Calculated properties

Formula; Symmetry; Case; Theory; Remark; Transverse orbital magnetoresistance Δρ/ρ at Bλ = 100 T nm (averaged over three axes) [%]; Transverse orbital magnetoresistance Δρ/ρ at Bλ = 1000 T nm (averaged over three axes) [%]; Relative resistivity change from orbital motion in a longitudinal magnetic field, averaged over three axes at Bℓ = 100 T nm [%]; Relative resistivity change from orbital motion in a longitudinal magnetic field, averaged over three axes at Bℓ = 1000 T nm [%]
Ni5Al3; Cmmm; r2SCAN structure, axes c < a < b; LAK + Boltzmann transport with a constant mean free path; not checked against measurements; 1.2; 29; 0.62; 16
hafnium dodecaboride; Fm-3m; DFT-r2SCAN optimised crystal structure; LAK + Boltzmann transport with a constant mean free path; not checked against measurements; 0.27; 12; 0.13; 5.4
VRh; P4/mmm; r2SCAN structure; r2SCAN + Boltzmann transport with a constant mean free path; "not checked against measurements; the lattice has imaginary phonons at 295 K in one or more functionals"; 0.39; 11; 0.16; 4.8
ZrCu2P2; P-3m1; r2SCAN structure; r2SCAN + Boltzmann transport with a constant mean free path; not checked against measurements; 2.6; 88; 1.2; 31
PtPb₂; I4/mcm; DFT-r2SCAN optimised crystal structure; r2SCAN + SOC + Boltzmann transport with a constant mean free path; not checked against measurements; 2.1; 66; 1.2; 24
LiRuIn₂; Fm-3m; DFT-r2SCAN optimised crystal structure; HSE06 + Boltzmann transport with a constant mean free path; not checked against measurements; 0.38; 16; 0.22; 7.8
Mg3Pd; P63/mmc; r2SCAN structure; PBEsol + Boltzmann transport with a constant mean free path; not checked against measurements; 2.7; 46; 1.5; 24
BaPd2Sb2; P4/nmm; r2SCAN structure; r2SCAN + SOC + Boltzmann transport with a constant mean free path; not checked against measurements; 3.4; 64; 1.5; 17